When Ca$_3$Mg$_2$Au$_2$P$_4$ [P-3m1] is calculated with r²SCAN+rVV10, the plasmonic quality −ε1/ε2 at 633 nm is 0.00, the reflectance at 633 nm is 34 %, the transmittance of daylight through a film 10 nm thick is 40 % and the contrast of the reflectance between polarisations at 633 nm is 1 points.

When Sr$_3$Cu$_2$Be$_2$As$_4$ [P-3m1] is calculated with r2SCAN, the plasmonic quality −ε1/ε2 at 633 nm is 0.00, the reflectance at 633 nm is 39 % and the share of daylight that a film 10 nm thick passes is 34 %.

When TaP [I41md] is calculated with r2SCAN, the plasmonic quality −ε1/ε2 at 633 nm is 0.00, the reflectance at 633 nm is 47 %, the transmittance of daylight through a film 10 nm thick is 24 %, the contrast of the reflectance between polarisations at 633 nm is 2 points, the mean ε2 of the transitions between bands from 800 to 2500 nm is 27.6 and the mean absorption of a small sphere in water from 700 to 1350 nm is 4.2 μm² per μm³.

When Be$_3$TiN$_3$ [P-6m2] is calculated with r²SCAN+rVV10, the plasmonic quality −ε1/ε2 at 633 nm is 0.00 and the reflectance at 633 nm is 31 %.

When CaCu$_2$Si$_2$ [I4/mmm] is calculated with r2SCAN, the plasmonic quality −ε1/ε2 at 633 nm is 0.22, the reflectance at 633 nm is 44 % and the share of daylight that a film 10 nm thick passes is 47 %.

We ran r2SCAN on YNi$_2$Si$_2$ [I4/mmm] and found that its plasmonic quality −ε1/ε2 at 633 nm is 0.67, its reflectance at 633 nm is 64 % and its ratio of the second-greatest to the greatest of the three principal plasma energies is 1.

We ran r²SCAN+rVV10 on CaCuSb [P6$_3$/mmc] and found that its plasmonic quality −ε1/ε2 at 633 nm is 0.00, its reflectance at 633 nm is 54 %, its transmittance of daylight through a film 10 nm thick is 16 %, its contrast of the reflectance between polarisations at 633 nm is 7 points, its mean ε2 of the transitions between bands from 800 to 2500 nm is 0.3 and its mean absorption of a small sphere in water from 700 to 1350 nm is 0.3 μm² per μm³.

When CsCl-type RuSi [Pm-3m] is calculated with r2SCAN, the plasmonic quality −ε1/ε2 at 633 nm is 0.00, the reflectance at 633 nm is 38 %, the transmittance of daylight through a film 10 nm thick is 36 %, the contrast of the reflectance between polarisations at 633 nm is 0 points, the mean ε2 of the transitions between bands from 800 to 2500 nm is 9.0 and the mean absorption of a small sphere in water from 700 to 1350 nm is 10.3 μm² per μm³.